First-principles data

RbCd₂AsSe [I4̄m2, #119] / PBE (remark: without LO-TO splitting) / highest zone-center phonon: 185 cm-1